Simulation summary

r²SCAN+rVV10//rev-vdW-DF2 predicts that the bond-breaking step H2O2* → OOH* + hydrogen adatom on molybdenum (110) with a preadsorbed CH2CHCH2 density of 2.7 nm⁻² (in-plane cell area 1.12 nm²) (remark: the same calculation in rev-vdW-DF2 missed its lab check on clean surfaces' barriers; only an estimate, as no saddle converged; a reactant or product has no intact minimum) has an energy of the transition state relative to the gas-phase reactant of -0.50 eV. HSE06 on r²SCAN geometries (VASP) predicts that N-site Te at the (111) ISF in aluminum nitride (AlN) [F-43m, No. 216] (charge q = +1, vs. the same site in the bulk on the polar fault's lower-energy side) (remark: not checked against measurements; uncertain by about 0.02 eV from the potential step across the fault) has a site energy (0.3 Å from the fault's middle towards the anion face, in hexagonal stacking) of 0.621 eV, a site energy (2.2 Å from the fault's middle towards the cation face, in hexagonal stacking) of 0.089 eV and a site energy (4.7 Å from the fault's middle towards the cation face, in cubic stacking) of -0.246 eV. r²SCAN+rVV10 predicts that an unsupported 6-cation-layer HfO2 (100) slab cleaved from the antipolar Pbca phase (indexed with a = 10.0 Å, b = 5.2 Å, c = 5.0 Å, clean slab biaxially strained by -1.5%) (remark: not checked against measurements; it may have no barrier to the lower form; only metastable) has a surface stress along the cell's 4.97 Å edge (positive if tensile) of 1.24 N/m, a surface stress perpendicular to the cell's 4.97 Å edge (positive if tensile) of 3.25 N/m and a magnitude of the shear surface stress along the cell's 4.97 Å edge of 1.82 N/m. PBEsol ΔSCF on HSE06+D3(BJ) geometries predicts that an added F atom (bonded to 1 H at 1.08 Å; 1.3 Å into the amorphous SiO2 from the interface) at an S vacancy with added 2 F (charge -1; spin moment 1 μB; 0.7 Å into the monolayer MoS2 from the interface) in a stack of 1L MoS2 covered by amorphous SiO2 (remark: atoms' shifts narrowly missed their lab check; one small model of the interface; the mean of any spin-split line; includes a wider rearrangement of the stack; atoms move off their sites) has a core-level F 1s binding energy (from the valence band maximum of monolayer MoS2, calibrated to one measured line) of 682.76 eV.